| Formula | System | Theory | Remark | Result |
|---|---|---|---|---|
| free-standing (1̄11) slab of monoclinic (P21/c) ZrO₂ with 5 cation layers | each face with 4 O exchanged for NH per 44 Å² | LDA on r2SCAN+rVV10 geometries | not checked against measurements; sensitive to the arrangement of H | magnitude of the vacuum potential step across the slab 0.00 eV |
| free-standing (010) slab of monoclinic (P21/c) Hf₀.₅Zr₀.₅O₂ with 6 cation layers | Hf and Zr alternating plane by plane, 1 surface O swapped one-for-one for NH on each side of a cell of area 27 Å² | HSE06 on r2SCAN+rVV10 geometries | not checked against measurements; sensitive to the arrangement of H | magnitude of the vacuum potential step across the slab 0.01 eV; IE shift vs. bare film (from bulk Ev, avg. of both faces) -1.15 eV |
| vacuum-separated HfO₂ (100) slab containing 6 cation planes and constructed from the non-centrosymmetric orthorhombic structure (space group Pca2_1) | polarization along c, HF adsorbed on both sides, 1 per side per 25 Å² surface cell | HSE06 on r2SCAN+rVV10 geometries | not checked against measurements; sensitive to the arrangement of H | magnitude of the vacuum potential step across the slab 0.00 eV; IE shift vs. bare film (from bulk Ev, avg. of both faces) 0.06 eV |
| free-standing slab model of the anatase (I41/amd) TiO₂ (112) surface containing 6 cation layers | 2 H₂O adsorbed on each surface per 29 Å² cell | LDA on r2SCAN+rVV10 geometries | not checked against measurements; sensitive to the arrangement of H | magnitude of the vacuum potential step across the slab 0.01 eV |